{"formula": "ZrFeIr4Zn2", "sg": "No. 123", "xc": "r²SCAN", "electrons per atom (filled shells, Zn 3d)": 10, "band centre from the Fermi level (filled shells, Zn 3d) [eV]": -7.08}
{"formula": "Sc2MoAg", "sg": "P4/mmm", "xc": "r²SCAN", "electrons per atom (filled shells, Sc 3d)": 1.9, "band centre from the Fermi level (filled shells, Sc 3d) [eV]": -1.30, "electrons per atom (filled shells, Mo 4d)": 5.6, "band centre from the Fermi level (filled shells, Mo 4d) [eV]": -1.25, "electrons per atom (filled shells, Ag 4d)": 9.8, "band centre from the Fermi level (filled shells, Ag 4d) [eV]": -5.27}
{"formula": "AgIn12Bi3", "sg": "P4/mmm", "xc": "r²SCAN", "electrons per atom (filled shells, Ag 4d)": 9.8, "band centre from the Fermi level (filled shells, Ag 4d) [eV]": -5.01, "electrons per atom (filled shells, In 5s)": 1.3, "band centre from the Fermi level (filled shells, In 5s) [eV]": -4.65, "electrons per atom (filled shells, In 5p)": 1.7, "band centre from the Fermi level (filled shells, In 5p) [eV]": -3.49}
{"formula": "Fe2Ni3Pt3", "sg": "No. 47", "xc": "r²SCAN", "electrons per atom (filled shells, Fe 3d)": 6.4, "band centre from the Fermi level (filled shells, Fe 3d) [eV]": -4.02, "electrons per atom (filled shells, Ni 3d)": 8.8, "band centre from the Fermi level (filled shells, Ni 3d) [eV]": -2.27, "electrons per atom (filled shells, Pt 5d)": 9.0, "band centre from the Fermi level (filled shells, Pt 5d) [eV]": -3.98}
{"formula": "UPd2Al3", "sg": "No. 191", "xc": "r²SCAN", "electrons per atom (filled shells, Al 3p)": 2.2, "band centre from the Fermi level (filled shells, Al 3p) [eV]": -3.33}
{"formula": "Sr4Te3Se", "sg": "No. 13", "xc": "r2SCAN+rVV10", "electrons per atom (filled shells, Te 5s)": 1.8, "band centre from the valence band top (filled shells, Te 5s) [eV]": -9.71, "electrons per atom (filled shells, Te 5p)": 5.4, "band centre from the valence band top (filled shells, Te 5p) [eV]": -1.27, "electrons per atom (filled shells, Se 4p)": 5.4, "band centre from the valence band top (filled shells, Se 4p) [eV]": -1.61}
{"formula": "K2TlInSe4", "sg": "No. 82", "xc": "r2SCAN+rVV10", "electrons per atom (filled shells, K 3p)": 6.0, "band centre from the valence band top (filled shells, K 3p) [eV]": -13.49, "electrons per atom (filled shells, Tl 6s)": 1.2, "band centre from the valence band top (filled shells, Tl 6s) [eV]": -6.37, "electrons per atom (filled shells, Tl 6p)": 1.5, "electrons per atom (filled shells, In 5s)": 1.0}
{"formula": "La3GeS6", "sg": "No. 36", "xc": "r2SCAN+rVV10", "electrons per atom (filled shells, S 3p)": 4.6, "band centre from the valence band top (filled shells, S 3p) [eV]": -3.19}
{"formula": "C24H32N10NiO10", "sg": "No. 2", "xc": "r2SCAN+rVV10", "electrons per atom (filled shells, Ni 3d)": 8.3, "band centre from the valence band top (filled shells, Ni 3d) [eV]": -1.47, "electrons per atom (filled shells, C 2p)": 2.6, "band centre from the valence band top (filled shells, C 2p) [eV]": -5.63, "electrons per atom (filled shells, O 2p)": 4.9, "band centre from the valence band top (filled shells, O 2p) [eV]": -4.21}
{"formula": "Ba2SnSbTe5", "sg": "No. 36", "xc": "r2SCAN+rVV10", "electrons per atom (filled shells, Ba 5p)": 6.0, "band centre from the Fermi level (filled shells, Ba 5p) [eV]": -14.14, "electrons per atom (filled shells, Sn 5s)": 1.6, "band centre from the Fermi level (filled shells, Sn 5s) [eV]": -7.80, "electrons per atom (filled shells, Sn 5p)": 2.2, "electrons per atom (filled shells, Sb 5s)": 1.9}
{"formula": "NH4NaMnP2O7·3H2O", "sg": "No. 9", "xc": "r2SCAN+U", "electrons per atom (filled shells, N 2p)": 4.2, "band centre from the valence band top (filled shells, N 2p) [eV]": -8.51, "electrons per atom (filled shells, H 1s)": 0.4, "band centre from the valence band top (filled shells, H 1s) [eV]": -8.31}
{"formula": "Y3Rh3InSn2", "sg": "No. 38", "xc": "r²SCAN", "electrons per atom (filled shells, In 5p)": 2.1, "band centre from the Fermi level (filled shells, In 5p) [eV]": -2.46, "electrons per atom (filled shells, Sn 5s)": 1.3, "band centre from the Fermi level (filled shells, Sn 5s) [eV]": -7.88, "electrons per atom (filled shells, Sn 5p)": 2.8, "band centre from the Fermi level (filled shells, Sn 5p) [eV]": -2.91}